Simulation summary

compound, space group, method, remark, result
Br₄CsGaMg, P2₁/m, r²SCAN+rVV10 shifted to the HSE06 gap, -, zero-frequency electronic refractive index 1.88; optical permittivity ε_opt 3.53; optical constant n at 589 nm 1.94; zero-frequency electronic birefringence Δn(0) 0.066; 589 nm birefringence 0.089; Abbe number (νd) 19
CuRhSi₂Y, I4̄m2, r2SCAN meta-GGA, -, reflectivity for light of wavelength 450 nm 37 %; reflectivity for light of wavelength 550 nm 47 %; reflectivity for light of wavelength 633 nm 54 %; reflectivity for light of wavelength 650 nm 56 %
B₃NiSc, Cmcm, r2SCAN meta-GGA, -, avg. Bader charge (Sc) 1.58 e; avg. Bader charge (Ni) 0.18 e; avg. Bader charge (B) -0.59 e
In₂IrMg₄Rh, P6̄m2, r2SCAN meta-GGA, -, formation energy -0.39 eV per atom
FeNi4Cu2, C2/m, r2SCAN meta-GGA, -, Ni–Ni nearest-neighbor distance 2.43 Å; Cu–Cu nearest-neighbor distance 2.46 Å; shortest Fe–Ni bond length 2.47 Å
FePZr, Pnma, r2SCAN meta-GGA, -, single-crystal elastic constant C44 116 GPa; single-crystal elastic constant C55 94.9 GPa; single-crystal elastic constant C66 143 GPa
Ba₂IrSi, R3m, r²SCAN+rVV10, -, ρλ figure of merit along the worst transport axis 132 ×10⁻¹⁶ Ω m²
Sr3Cu2Zn4, C2/m, r2SCAN meta-GGA, -, formation energy -0.15 eV per atom
Ba₃P₄Sn, Pnma, r²SCAN+rVV10 shifted to the HSE06 gap, -, zero-frequency electronic refractive index 3.36; optical permittivity ε_opt 11.3; optical constant n at 589 nm 3.35; zero-frequency electronic birefringence Δn(0) 0.690; 589 nm birefringence 1.077; photon energy hν at the 1 per micron onset of direct absorption 1.30 eV
CsF₉Ni₂Ra₂, R3m, r²SCAN+U, -, zz component of the Cs electric-field-gradient tensor in its principal axis system 5.04 ×10²¹ V/m²; ηQ(Cs) 0.00; absolute value of the nuclear quadrupole coupling constant of cesium 0.418 MHz; maximum cesium nuclear quadrupole resonance (NQR) frequency 0.090 MHz
C₅H₂Cl₂N₄, P2₁2₁2₁, r²SCAN with spin–orbit coupling, -, valence-band spin splitting 0.00 meV; SOC-induced conduction-band spin splitting 0.00 meV
Cr₂MnO₈Tl, C2/m, r²SCAN+U, -, max. atomic-sphere spin moment ms 3.29 μ_B
GaNi₁₄Rh, Amm2, r2SCAN meta-GGA, -, average Bader volume of Ni 10.7 Å3; average Bader volume of Rh 14.3 Å3; average Bader volume of Ga 10.6 Å3
Cl₄OOsTl, C2/m, r²SCAN+rVV10, -, 6s-projected electron count per Tl site in the occupied bands 1.9; centroid of the occupied Tl 6s PDOS (E_VBM = 0) -3.70 eV; 6p-projected electron count per Tl site in the occupied bands 0.6; centroid of the occupied Tl 6p PDOS (E_VBM = 0) -3.45 eV; 5d-projected electron count per Os site in the occupied bands 5.7; centroid of the occupied Os 5d PDOS (E_VBM = 0) -4.22 eV
BiCo₃O₈, C2/m, r²SCAN+U, -, magnetic moment 0.00 μ_B/atom
AsO₄V, Pnna, r2SCAN meta-GGA, -, formation energy -1.93 eV per atom
AuO₂Rb, Cmcm, r2SCAN meta-GGA, -, pressure derivative of the band gap 13.7 meV/GPa; calculated band gap volume deformation potential -0.27 eV; calculated aV (lowest direct gap) -0.21 eV; bulk modulus of elasticity 19.4 GPa
AlMgPd₆, P4/mmm, r2SCAN meta-GGA, -, 4d-projected electron count per Pd site in the occupied bands 9.4; EF-referenced center of mass of the occupied Pd 4d partial DOS -2.71 eV; 3p-projected electron count per Al site in the occupied bands 2.0; EF-referenced center of mass of the occupied Al 3p partial DOS -3.84 eV
Ba2Pd4GeAs3, P-4m2, r2SCAN meta-GGA, -, unscreened Drude plasma energy 3.98 eV; smallest principal value of unscreened ħω_p 2.09 eV; lowest bulk plasmon energy 12.56 eV; quasi-static Q_LSPR (−ε1/ε2) at 633 nm 0.72; fraction of incident sunlight absorbed by an opaque specimen 42 %; luminous transmittance of a 10 nm thick film 54 %
SeTaTe, P3m1, r²SCAN+rVV10, -, calculated band gap Eg 0.00 eV
CuGaSe₄Si, I4̄, HSE06 hybrid DFT, -, calculated minimum direct band gap 2.64 eV; calculated band gap with SOC 2.58 eV
Mo₅Zr, C2/m, r2SCAN meta-GGA, -, single-crystal elastic constant C44 85.0 GPa; single-crystal elastic constant C55 97.8 GPa; single-crystal elastic constant C66 77.8 GPa; single-crystal elastic constant C15 19.9 GPa; single-crystal elastic constant C25 0.3 GPa; single-crystal elastic constant C35 -18.7 GPa
InSn₃, P2₁/m, r2SCAN meta-GGA, -, 5s-projected electron count per In site in the occupied bands 1.4; EF-referenced center of mass of the occupied In 5s partial DOS -4.60 eV; 5p-projected electron count per In site in the occupied bands 1.6; EF-referenced center of mass of the occupied In 5p partial DOS -3.74 eV; 5s-projected electron count per Sn site in the occupied bands 1.6; EF-referenced center of mass of the occupied Sn 5s partial DOS -6.73 eV
BiLaPd₂, P6₃/mmc, r2SCAN meta-GGA, -, Im ε_inter at ħω = 0.5 eV 67; Im ε_inter at ħω = 0.75 eV 53; Im ε_inter at ħω = 1 eV 23; Im ε_inter at ħω = 1.25 eV 12; Im ε_inter at ħω = 1.5 eV 12; Im ε_inter at ħω = 2 eV 5.7
CsGaHO₁₀P₃, P2/c, r2SCAN meta-GGA, -, 5p-projected electron count per Cs site in the occupied bands 6.0; centroid of the occupied Cs 5p PDOS (E_VBM = 0) -5.48 eV; 4s-projected electron count per Ga site in the occupied bands 0.5; centroid of the occupied Ga 4s PDOS (E_VBM = 0) -7.37 eV; 4p-projected electron count per Ga site in the occupied bands 0.8; centroid of the occupied Ga 4p PDOS (E_VBM = 0) -5.23 eV
CaPdSn, Pnma, r2SCAN meta-GGA, -, color coordinate L* 72; CIE 1976 a* coordinate 7; CIELAB yellow-blue coordinate b* -5; CIELAB chroma C* 8
AgInMgZr, Pmmm, r2SCAN meta-GGA, -, reflection dip wavelength λ_dip 450 nm; R_min at the reflectivity dip 37 %
Ti3Pt4In, Pmma, r2SCAN meta-GGA, -, 5p-projected electron count per In site in the occupied bands 2.5; EF-referenced center of mass of the occupied In 5p partial DOS -4.19 eV
BaSi6, Cmcm, r2SCAN meta-GGA, -, "free-carrier plasma frequency 4.39 eV; rms band velocity at the Fermi level 6.64 ×10⁵ m/s; electrical resistivity times electron MFP 19.4 ×10⁻¹⁶ Ω m²; ωp,min 2.41 eV; maximum plasma frequency 6.70 eV; figure of merit ρλ along the optimal transport axis 9.57 ×10⁻¹⁶ Ω m²"
AmSSe, P2₁/c, r2SCAN meta-GGA, -, N(EF) with SOC 1.11 per eV per atom
Cu4GaTe5, R3m, r²SCAN+rVV10, "metallic, and in good metals electrons carry most of the heat", "bulk-to-shear modulus ratio 5.35; longitudinal sound velocity 3.49 km/s; transverse sound velocity 1.35 km/s; mean sound speed 1.53 km/s; Debye temperature (ΘD) 155 K; κph,min 0.40 W/m-K"
C₈H₁₀CdCl₂N₄, Pc, r²SCAN+rVV10, -, avg. Bader charge (Cd) 1.18 e; avg. Bader charge (C) 0.56 e; avg. Bader charge (N) -1.31 e; avg. Bader charge (H) 0.09 e; avg. Bader charge (Cl) -0.68 e